Computed values

trigonal NbWSSe3 in No. 156 (-1% isotropic strain within the (0001) plane) was studied in r2SCAN+rVV10, where its density of states within about 0.2 eV of the Fermi level equals 0.465 states/eV per atom. Within DFT-PBE, hexagonal strontium digallide (SrGa2) in No. 191 (uniaxial [1-100] strain of -0.8%) is found to have a density of states within about 0.2 eV of the Fermi level of 0.435 states/eV per atom and a mean Fermi velocity of 5.595 10⁵ m/s. Within DFT-PBE, rhombohedral AuSbTe2 in No. 160 (ε_biax = -1.5% in the (0001) plane, all other strains zero) is found to have a density of states within about 0.2 eV of the Fermi level of 0.583 states/eV per atom, a mean Fermi velocity of 8.510 10⁵ m/s and a mean in-plane stress, positive in tension of -1.767 GPa. Within rev-vdW-DF2, hexagonal NbReS2Se2 in No. 187 (uniaxial [1-100] strain of +2%) is found to have a density of states within about 0.2 eV of the Fermi level of 0.738 states/eV per atom, an energy relative to the unstrained cell of 2.500 meV/atom and a uniaxial stress, positive in tension of 1.929 GPa. Within DFT-r2SCAN, tetragonal Ge2C in No. 119 (remark: doubtful) is found to have a density of states within about 0.2 eV of the Fermi level of 0.020 states/eV per atom. Within DFT-PBE, orthorhombic Ni2CuSn in No. 40 (-1.2% isotropic strain within the (001) plane) is found to have a density of states within about 0.2 eV of the Fermi level of 0.582 states/eV per atom. Within DFT-PBE, Ga3P2Sb in P3m1 (on the lattice of Ga3As2Sb) is found to have a density of states within about 0.2 eV of the Fermi level of 0.053 states/eV per atom. Within DFT-r2SCAN, CaF2-type cobalt disilicide (-1% isotropic strain within the (111) plane) is found to have a density of states within about 0.2 eV of the Fermi level of 0.317 states/eV per atom, a mean Fermi velocity of 7.938 10⁵ m/s and a mean in-plane stress, positive in tension of -3.723 GPa. tetragonal LaTiO2Se in No. 123 was studied in r2SCAN+rVV10, where its density of states within about 0.2 eV of the Fermi level equals 0.372 states/eV per atom. Within DFT-PBE, trigonal Al2Cu in No. 164 (+1.5% [1-100] uniaxial strain, lateral dimensions fixed) is found to have a density of states within about 0.2 eV of the Fermi level of 0.243 states/eV per atom and a mean Fermi velocity of 10.02 10⁵ m/s. monoclinic Ni4In3Al3 in No. 10 (uniaxial [100] strain of +2.4%) was studied in PW91, where its density of states within about 0.2 eV of the Fermi level equals 0.305 states/eV per atom. monoclinic TaSi3C4 in No. 6 was studied in DFT-PBEsol, where its density of states within about 0.2 eV of the Fermi level equals 0.224 states/eV per atom. Within DFT (LDA), orthorhombic cobalt tetraphosphide (CoP4) in No. 71 (pressure: 12 GPa) is found to have a density of states within about 0.2 eV of the Fermi level of 0.479 states/eV per atom. Within DFT-PBE, hexagonal Ni2AsBi in No. 187 (+1.5% isotropic strain within the (0001) plane) is found to have a density of states within about 0.2 eV of the Fermi level of 0.662 states/eV per atom and a mean Fermi velocity of 5.238 10⁵ m/s. Within r2SCAN+D3(BJ), trigonal In3NPAs in No. 156 (+3% isotropic strain within the (0001) plane) is found to have a density of states within about 0.2 eV of the Fermi level of 0.080 states/eV per atom. orthorhombic TiTaGe4 in No. 22 (+1% isotropic strain within the (100) plane) was studied in AM05, where its density of states within about 0.2 eV of the Fermi level equals 0.358 states/eV per atom.